crystal & space group & case & method & remark & result \\
\hline
ordered Sc0.25Ga0.5Al0.25N & #38 & uniaxially strained by -0.75% along [100] & hybrid DFT (HSE06) & - & calculated minimum vertical band gap 3.868 eV \\
Ni-Cu compound NiCu & #221 & - & DFT (PBEsol) & - & net magnetization 0.07 μ_B/atom \\
Hg4SSe2Te & P-4m2 & on the lattice of Cd4SSe2Te & PET-MAD-S 1.6 (machine-learned potential) & - & min. optical phonon freq. at Γ (imag. as negative) 13.79 1/cm \\
calcium yttrium fluoride CaY2F8 & #12 & - & DFT (LDA) & doubtful: it relaxed to a cell whose proportions differ from the given one's by over 8% & atomic volume 14.4 Å3/atom \\
AlO2STi4 & #187 & - & MACE-MPA-0 (machine-learned potential) & doubtful: it relaxed to a cell whose proportions differ from the given one's by over 8%; without LO-TO splitting & top zone-centre optical mode 361 1/cm \\
AsFeTe & #14 & uniaxially strained by -1% along [010] & N12 & - & E_strained − E_unstrained 1.755 meV/atom; uniaxial normal stress (compression negative) -3.136 GPa \\
YAlO3 & Imma & - & DFT (LDA) & - & calculated bandgap 4.26 eV \\
AuAgIn3Sn & Pmm2 & at 3 GPa & hybrid DFT (HSE06) & - & calculated bandgap 0.00 eV \\